* TaCr3Pt12 (P4/mmm): r2SCAN site moments (Ta) 0.03 μB
* potassium aluminum double tungstate (P-3m1): r²SCAN shifted to the HSE06 gap onset of direct absorption at 1 per μm 6.36 eV, calculated onset above band gap 0.05 eV, onset of direct absorption at 10 per μm 6.51 eV, direct absorption at 589 nm 0.00 per μm, efficiency of an ideal solar cell 0.5 μm thick by direct absorption 0.0 %
* Ni6SiSe2 (I4mm): r2SCAN resistivity times mean free path along worst axis 113 ×10⁻¹⁶ Ω m², spin polarisation of current 8 %
* Mg2Ag5Ga5 (C2/m): r2SCAN resistivity times mean free path along worst axis 12.6 ×10⁻¹⁶ Ω m²
* Tl3Cu2Br2Cl5 (I4/mmm): r²SCAN+rVV10 volume 25 Å³/atom
* Zr3Ni20B6 (Fm-3m): r2SCAN interband ε2 (3 eV) 15, interband ε2 (5 eV) 7.5
* LiAgPa2S6 (R3): r2SCAN volume 23 Å³/atom
* NaAsTeO6 (P-31c): r2SCAN electrons per atom (filled shells, Te 5p) 1.3, band centre from the valence band top (filled shells, Te 5p) -4.88 eV, electrons per atom (filled shells, O 2p) 4.9, band centre from the valence band top (filled shells, O 2p) -2.03 eV
* Na2GePoO6 (P-31c): r2SCAN calculated least direct gap with spin-orbit coupling 2.01 eV
* Sc4CoRu2Sn (R-3m): r2SCAN electrons per atom (filled shells, Sc 3d) 1.9, band centre from the Fermi level (filled shells, Sc 3d) -1.97 eV, electrons per atom (filled shells, Co 3d) 7.8, band centre from the Fermi level (filled shells, Co 3d) -1.95 eV, electrons per atom (filled shells, Ru 4d) 7.5, band centre from the Fermi level (filled shells, Ru 4d) -2.01 eV
* LaIrSb2 (Cmmm): r²SCAN+rVV10 mean interband ε2 from 800 to 2500 nm 18
* HgAu2Cl8 (C2/c): r²SCAN+rVV10 volume 26 Å³/atom
* CaCu2AlSi (Imm2): r2SCAN states at the Fermi level per eV per atom of its element (Ca 3d) 0.38, states at the Fermi level per eV per atom of its element (Cu 3d) 0.11, states at the Fermi level per eV per atom of its element (Al 3p) 0.32, states at the Fermi level per eV per atom of its element (Si 3p) 0.46
* VCrP2 (P-3m1): r2SCAN unscreened plasma energy of free electrons 1.73 eV, lowest plasmon 20.89 eV, sunlight absorbed by an opaque piece 48 %, daylight through a 10 nm film 29 %, mean interband ε2 from 800 to 2500 nm 38
* (NH3OH)3PO4 (R3c): r²SCAN+rVV10 calculated least direct gap 5.89 eV
* YMg3Ag2 (C2/m): r2SCAN mean Bader charge (Y) 1.57 e, mean Bader charge (Mg) 1.24 e, mean Bader charge (Ag) -2.65 e
* Mg (Im-3m): r2SCAN mean Bader charge (Mg) 0.00 e
* Ba3Fe2SnO9 (P-3m1): r²SCAN+U magnetic moment 0.5 μB/atom
* HfGa (Cmcm): r2SCAN interband ε2 (3 eV) 12, interband ε2 (5 eV) 9.7
* TiTa2W (Fm-3m): r2SCAN interband ε2 (3 eV) 17, interband ε2 (5 eV) 17
* AuP2 (C2/c): r2SCAN electrons per atom (filled shells, Au 5d) 9.5, band centre from the Fermi level (filled shells, Au 5d) -5.53 eV, electrons per atom (filled shells, P 3p) 3.5, band centre from the Fermi level (filled shells, P 3p) -5.25 eV
* Cs4GaCl5 (I4): r²SCAN+rVV10 energy above hull 106 meV/atom, cohesive energy 3.26 eV/atom, density 3.41 g/cm³
* Na6IrO6 (R-3): r2SCAN electron effective mass 6.90 m_e
* TiFeRhPt (I-4m2): r2SCAN magnetic moment 0.8 μB/atom
* NaMoO(PO4) (C2/c): r²SCAN+U electron mass (along c) 0.21 m_e
* In2Ga4Bi (P2/m): r2SCAN states at Fermi level with spin-orbit coupling 0.40 per eV per atom
* Ca2MgAu2 (C2/m): r2SCAN interband ε2 (0.5 eV) 86, interband ε2 (0.75 eV) 49, interband ε2 (1 eV) 31, interband ε2 (1.25 eV) 25, interband ε2 (1.5 eV) 18, interband ε2 (2 eV) 8.8
* Rb5AgO2S (P4/mmm): r²SCAN with spin–orbit coupling valence spin splitting 0.00 meV, valence spin splitting coefficient α 0.00 eV Å, conduction spin splitting 0.00 meV, conduction spin splitting coefficient α 0.00 eV Å
* iron tetraphosphide (C2221), 57Fe Mössbauer spectrum: r2SCAN isomer shift against α-iron (Fe) 0.06 mm/s, quadrupole splitting (Fe) -0.61 mm/s, field gradient Vzz (Fe) -3.26 ×10²¹ V/m², field gradient's asymmetry (Fe) 0.93
* TaCu2Au3 (P4/mmm): r2SCAN states at Fermi level with spin-orbit coupling 0.50 per eV per atom
* Mg2AgGa2 (P4/mbm): r2SCAN reflectance (450 nm) 72 %, reflectance (550 nm) 64 %, reflectance (633 nm) 58 %, reflectance (650 nm) 62 %
* Ti2NbSe6 (C2/m): r²SCAN+rVV10 elastic constant (C46) 19.4 GPa